hcp technetium in #194, (101̄0)-oriented surface, 7.1 Å thick by DFT (PBEsol) → density of states within about 0.2 eV of the Fermi level 1.106 states/eV per atom
W3Mn in R-3m, (0001) surface, 4.5 Å film by DFT-LDA → density of states within about 0.2 eV of the Fermi level 0.905 states/eV per atom, spin polarisation near the Fermi level 5.72 %, largest spin moment on one atom 2.485 μB
TaNbCN in #156, (112̄0)-oriented surface, 4.5 Å thick by MACE-MPA-0 (machine-learned potential) → surface energy 2.48 J/m²
HfSSe in #156, neutral sulfur-on-selenium antisite, +1% biaxial (0001) strain, 27-atom supercell, elemental reference states by PET-MAD-S 1.6+D3(BJ) (machine-learned potential) → formation energy -0.53 eV
Ag₂CuSn in #25 by PET-OMat-S (machine-learned potential) → bulk modulus 81 GPa
TaWS2Se2 in P-6m2 by r2SCAN meta-GGA → density of states within about 0.4 eV of the Fermi level 0.338 states/eV per atom
Mg₂Mn₂N in #123, neutral manganese vacancy (10-fold site), 30-atom supercell by DFT (PBE) (remark: not the ground state; doubtful) → net spin moment of the cell 29.18 μB
β-brass (CuZn) in Pm-3m, (110) surface, 10.3 Å film by DFT (PBE) → work function 4.52 eV
TaAl, (110)-oriented slab, film thickness ~12 Å, {100}-oriented with respect to the parent cubic axes by DFT-LDA → work function 4.38 eV
aluminium antimonide (AlSb), (110)-oriented surface, 6.6 Å thick by HSE06@PBE → theoretical band gap 0.64 eV; vs lab value: bulk AlSb (cubic, F-43m): band gap = 1.62 eV (298 K)
rubidium hexafluoronickelate(IV) (Rb₂NiF₆) in #225, (110)-oriented surface, 8.9 Å thick by DFT (PBE) → ionization energy 7.79 eV
MoGe in #191, (101̄0)-oriented surface, 15.6 Å thick by revPBE → density of states within about 0.2 eV of the Fermi level 0.625 states/eV per atom
LaIrSi₃ in #107 by SevenNet-0 (machine-learned potential) → formation energy -0.86 eV per atom
Na₂SnWO₆ in #148, niobium atom occupying a tungsten lattice site, sublattice concentration 1/4 by DFT (PBEsol) (remark: doubtful) → net spin moment of the cell 0.290 μB, largest spin moment on one atom 0.019 μB
zinc-blende CdSe in F-43m, (110) surface, 8.8 Å film by HSEsol → theoretical smallest direct gap 2.155 eV; vs lab value: bulk CdSe (sphalerite, F-43m): band gap = 1.7 eV (300 K, direct)
In6PAs3Sb2 in P3m1, Hg substituting for In (site 1 of 6), 16.7% Hg by PBE+D3(BJ) → density of states within about 0.4 eV of the Fermi level 0.500 states/eV per atom
Ga₆Al₂TeSe₇ in #156, silicon atom occupying an aluminum lattice site (site 2 of 2), doped with 16.7% silicon by DFT-LDA (remark: doubtful) → net spin moment of the cell 0.343 μB, largest spin moment on one atom 0.078 μB
Ru5Pt in P-6m2, Cu substituting for Ru (site 3 of 3), under +1.5% of biaxial strain in the (0001) plane, 1 in 20 by DFT (PBE) → density of states within about 0.4 eV of the Fermi level 1.093 states/eV per atom
H₄FeO₂Cl₂ in #12, nitrogen atom occupying an oxygen lattice site, doped with 25% nitrogen by HSE06 hybrid DFT (remark: doubtful) → theoretical widest gap near the Fermi level 2.260 eV
ordered Al₀.₅In₁.₅O₃ in #146 by DFT-LDA → electron effective mass 0.19 electron masses
PdNiGeSi, (100)-oriented slab, thickness: approx. 8 Å, indexing: ordered cell, substitution: Zr for outermost Ge by DFT (PBE) → mean distance to the nearest neighbour 2.394 Å, height between the outermost atoms 7.013 Å, distance from a replaced site to the nearest atom of the rest of the film 2.653 Å
ordered Sc₀.₇₅Al₀.₂₅N in #12, neutral scandium vacancy (site 1 of 2), 32-atom cell, μ_i = μ_i(pure element) by DFT (PBEsol) → formation energy 9.18 eV
magnesite (magnesium carbonate), neutral oxygen vacancy, 30-atom cell, μ_i = μ_i(pure element) by DFT (PBEsol) → formation energy 5.22 eV
Cs₂HF in #166, (112̄0)-oriented surface, 8.6 Å thick by HSE06@PBE → ionization energy 3.77 eV